Calculated properties

Compound, Symmetry, Theory, Result
AgNi2GaF8, #65, r²SCAN+U, zz component of the Ag electric-field-gradient tensor in its principal axis system 7.52 ×10²¹ V/m²; Ag quadrupolar asymmetry parameter η_Q 0.81; zz component of the Ni electric-field-gradient tensor in its principal axis system -1.41 ×10²¹ V/m²; Ni quadrupolar asymmetry parameter η_Q 0.99; size of the Ni NMR quadrupolar coupling C_Q 5.53 MHz; highest nuclear quadrupole resonance frequency of nickel 3.18 MHz
Rb3NaPbO4, P21/c, r²SCAN, energy spacing of the two uppermost valence bands 0.00 eV
Sb3O4F, #9, r²SCAN+rVV10 shifted to the HSE06 gap, refractive index n_b at 589 nm 2.09; refractive index at 589 nm for light polarized at 32° to a 2.14; n(589 nm) at 20° from c 2.23
CrFeB, #12, r²SCAN, plasma frequency ω_p 2.54 eV; r.m.s. Fermi speed 2.16 ×10⁵ m/s; bulk resistivity × electron mean free path 17.6 ×10⁻¹⁶ Ω m²; lowest free-carrier plasma energy 2.23 eV; ħω_p (max) 2.85 eV; electrical resistivity times electron mean free path (ρ·λ) for transport along the best axis 14.5 ×10⁻¹⁶ Ω m²
Sc2MnPd, #123, r²SCAN, plasma frequency ω_p 5.18 eV; r.m.s. Fermi speed 4.90 ×10⁵ m/s; bulk resistivity × electron mean free path 10.0 ×10⁻¹⁶ Ω m²; lowest free-carrier plasma energy 4.94 eV; ħω_p (max) 5.29 eV; electrical resistivity times electron mean free path (ρ·λ) for transport along the best axis 9.26 ×10⁻¹⁶ Ω m²
Sn4SiTe6, #9, r²SCAN+rVV10 shifted to the HSE06 gap, theoretical optical absorption onset relative to E_g 0.12 eV; photon energy at which the direct absorption coefficient reaches 10 μm⁻¹ 1.28 eV; direct optical absorption coefficient α at λ = 589 nm 36 per μm; theoretical maximum power conversion efficiency of a 0.5 μm thick solar cell from direct absorption 28.2 %
SrRh2Zn2B, #123, r²SCAN, ρ × λ (worst axis) 16.7 ×10⁻¹⁶ Ω m²
RbCeNiF6, #163, r²SCAN+U, per-atom electron population of the occupied Rb(4p) states 6.0; DOS-weighted average of E − E_VBM over occupied Rb 4p states -10.65 eV; per-atom electron population of the occupied Ce(5d) states 0.9; DOS-weighted average of E − E_VBM over occupied Ce 5d states -6.03 eV; per-atom electron population of the occupied Ce(4f) states 1.2; DOS-weighted average of E − E_VBM over occupied Ce 4f states -0.41 eV